Computed values

Ba4Ge3O10 [I4/mmm]
functional: mBJ
computed lowest direct band-gap energy E_dir: 2.138 eV

Ta4SnC2As [P-6m2], (0001) in-plane biaxial strain of +1.6%
functional: DFT (r2SCAN)
lattice parameter a: 3.353 Å
unit cell dimension c: 12.50 Å
density: 12.85 g/cm3
avg. NN distance rNN: 2.366 Å
shortest center-to-vertex distance in the As coordination polyhedron: 2.658 Å
longest As–neighbour distance in the first coordination sphere: 2.658 Å

Ta2Co6B [Fm-3m], no spin
functional: DFT (LDA)
density of states within about 0.2 eV of the Fermi energy: 0.759 states/eV per atom

LaSc2ZnN [P4/mmm]
functional: hybrid DFT (HSE06)
density of states within about 0.2 eV of the Fermi energy: 0.538 states/eV per atom
G_VRH: 53.99 GPa
modulus of elasticity (Hill average): 134.5 GPa
elastic tensor component C11: 154.3 GPa
elastic tensor component C12: 79.16 GPa
elastic tensor component C13: 34.00 GPa

TiMo3S4Se4 [P3m1]
functional: r2SCAN+D3(BJ)
ΔEf: -0.99 eV/atom

SrRu2Ga2 [I4/mmm]
functional: MACE-MPA-0 (machine-learned potential)
ΔEf: -0.22 eV/atom

Ni2CuSn [Fm-3m], -2% biaxial strain in the (111) plane
functional: hybrid DFT (HSE06)
computed band gap Eg: 0.00 eV

CsRbCu2F6 [I422], P = 2 GPa
functional: DFT (r2SCAN)
remark: doubtful
lattice parameter a: 6.085 Å
unit cell dimension c: 7.852 Å
avg. NN distance rNN: 2.095 Å
shortest center-to-vertex distance in the Cu coordination polyhedron: 1.862 Å
longest Cu–neighbour distance in the first coordination sphere: 1.963 Å

VNi2Te6 [C2/m]
functional: rVV10
mean atomic volume: 26.1 Å^3/atom

CaMn2O3 [Cmmm]
functional: DFT (r2SCAN)
total magnetic moment per atom: 1.27 Bohr magnetons per atom

Li2SiSe3 [Cmc21]
functional: PET-OMAD-S (machine-learned potential)
mean atomic volume: 22.6 Å^3/atom

PbCd2SeTe2 [I4/mmm]
functional: DFT (LDA)
mean atomic volume: 26.7 Å^3/atom